We ran r2SCAN+rVV10 on Bi$_{2}$Se$_{2}$S [No. 71] and found that its density-of-states mass of conduction electrons is 0.47 m₀, its effective density of states at the conduction band edge at 300 K is 8.2e+18 per cm³, its energy offset of the second conduction band from the first is 0.29 eV, its hole eff. mass is 0.20 m₀, its effective hole mass for density of states calculations is 0.76 m₀ and its VB effective density of states at 300 K is 1.7e+19 per cm³.
We ran r²SCAN on MgAu(SeO$_{3}$)$_{2}$ [No. 12] and found that its density-of-states mass of conduction electrons is 7.8 m₀, its effective density of states at the conduction band edge at 300 K is 5.5e+20 per cm³, its ΔE to next CB (same spin) is 1.94 eV, its hole eff. mass is 6.7 m₀, its effective hole mass for density of states calculations is 12 m₀ and its VB effective density of states at 300 K is 1.1e+21 per cm³.